Formula	System	Theory	Remark	Thermochemical threshold energy at 0 K [eV]
gas-phase dissociative ionization e⁻ + WCl5(OSiMe3) → WCl4(OSiMe3)⁺ + Cl + 2 e⁻	-	ωB97M-V//ωB97X-D3(BJ)	not checked against measurements	9.99
gas-phase ion-pair formation e⁻ + AlCl(NMe2) → AlCl⁻ + NMe2⁺ (rearranged) + e⁻	-	r²SCAN-D4//ωB97X-D3(BJ)	not checked against measurements	7.69
gas-phase dissociative electron attachment e⁻ + TaCl4(hfac) → TaCl3(hfac)⁻ + Cl	hfac: hexafluoroacetylacetonato	PBE0-D3(BJ)//ωB97X-D3(BJ)	not checked against measurements	0.33
gas-phase dissociative ionization e⁻ + MgCp(OtBu) → Mg(OtBu)⁺ (rearranged) + Cp + 2 e⁻	-	ωB97M-V//ωB97X-D3(BJ)	not checked against measurements	10.57
the gas-phase dissociative electron attachment e⁻ + SbMe2(OSiMe3) → SbMe2 + OSiMe3⁻	-	ωB97M-V//ωB97X-D3(BJ)	not checked against measurements	0.80
gas-phase dissociative electron attachment e⁻ + Ta(NtBu)(OH) → Ta(OH) + NtBu⁻	-	CCSD(T)//ωB97X-D3(BJ)	not checked against measurements; spin-contaminated	5.92
capture of a free electron by vapor-phase Fe(CO)4(PF3) with dissociation to Fe(CO)4⁻ + PF3	-	B2GP-PLYP-D3(BJ)//ωB97X-D3(BJ)	not checked against measurements; the double hybrid and the other functionals disagree; spin-contaminated	1.34
the gas-phase dissociative electron attachment e⁻ + WClBr4 → WClBr3 + Br⁻	-	CCSD(T)//ωB97X-D3(BJ)	not checked against measurements; some of this molecule's thresholds have a large triples correction	-1.24
gas-phase ion-pair formation e⁻ + Te(OH)(OtBu) → Te(OtBu)⁺ + OH⁻ + e⁻	-	ωB97M-V//ωB97X-D3(BJ)	not checked against measurements	9.08
gas-phase dissociative ionization Y(tBu)Cl2 + e⁻ → YCl2⁺ + tBu + 2 e⁻	-	CCSD(T)//ωB97X-D3(BJ)	not checked against measurements	9.23
gas-phase dissociative ionization e⁻ + Sc(NEtMe)2(OH) → Sc(NEtMe)2 + OH⁺ + 2 e⁻	-	r²SCAN-D4//ωB97X-D3(BJ)	not checked against measurements	18.39
the gas-phase dissociative electron attachment e⁻ + BMe3(PMe3) → BMe2(PMe3) + CH3⁻	-	ωB97M-V//ωB97X-D3(BJ)	not checked against measurements	3.63
gas-phase dissociative electron attachment e⁻ + Ta(NEt)I3 → Ta(NEt)I2⁻ + I	-	CCSD(T)//ωB97X-D3(BJ)	not checked against measurements; a ground state's spin is unsure	1.91
gas-phase ion-pair formation e⁻ + PMe2(SiMe3) → PMe(SiMe3)⁺ (rearranged) + CH3⁻ + e⁻	-	B2GP-PLYP-D3(BJ)//ωB97X-D3(BJ)	not checked against measurements	10.02
the gas-phase dissociative electron attachment e⁻ + AsCl2(NiPr2) → AsCl(NiPr2) + Cl⁻	-	PBE0-D3(BJ)//ωB97X-D3(BJ)	not checked against measurements	-0.20
gas-phase dissociative ionization e⁻ + ScCp2(SiH3) → ScCp2 + SiH3⁺ + 2 e⁻	-	ωB97M-V//ωB97X-D3(BJ)	not checked against measurements	10.44
loss of F⁻ from TiF4(OH2) on gas-phase electron attachment to leave neutral TiF3(OH2)	-	CCSD(T)//ωB97X-D3(BJ)	not checked against measurements; some of this molecule's thresholds have a large triples correction	2.17
gas-phase dissociative ionization e⁻ + B(SMe)3 → B(SMe)2 + SMe⁺ (rearranged) + 2 e⁻	-	B2GP-PLYP-D3(BJ)//ωB97X-D3(BJ)	not checked against measurements	12.09
the gas-phase dissociative ionization e⁻ + Ti(OMe)4(AsH3) → Ti(OMe)4⁺ + AsH3 + 2 e⁻	-	B2GP-PLYP-D3(BJ)//ωB97X-D3(BJ)	not checked against measurements	8.98
gas-phase DI channel e⁻ + TaCl5(AsH3) → 2e⁻ + TaCl4(AsH3)⁺ + Cl	-	CCSD(T)//ωB97X-D3(BJ)	not checked against measurements	10.47
gas-phase dissociative ionization e⁻ + MnCp(CO)(PF3) → MnCp(PF3) + CO⁺ + 2 e⁻	-	B2GP-PLYP-D3(BJ)//ωB97X-D3(BJ)	not checked against measurements; a ground state's spin is unsure; spin-contaminated	15.85
the gas-phase ion-pair formation e⁻ + Sc(SiMe3)Cl2 → ScCl2⁻ + SiMe3⁺ + e⁻	-	CCSD(T)//ωB97X-D3(BJ)	not checked against measurements; spin-contaminated	7.13
the gas-phase ion-pair formation e⁻ + Co(SiH3)(CO)4 → Co(SiH3)(CO)3⁻ (rearranged) + CO⁺ + e⁻	-	PBE0-D3(BJ)//ωB97X-D3(BJ)	not checked against measurements; the double hybrid and the other functionals disagree	13.34
the gas-phase ion-pair formation e⁻ + ZnMe(SiCl3) → ZnMe⁺ + SiCl3⁻ + e⁻	-	CCSD(T)//ωB97X-D3(BJ)	not checked against measurements	7.51